Computed values

PBEsol on r2SCAN+rVV10 geometries run on perovskite SrZrO3 with 1 Nb for Zr and 1 N for O in 8 formula units, lowest arrangement found, stress-free, space group P1, pseudocubic axes a ≤ b ≤ c (remark: not checked against measurements) finished: average nitrogen Born charge along a = -1.93 e, average Born effective charge of N along the b axis = -1.93 e, site-averaged BEC of N along c = -5.55 e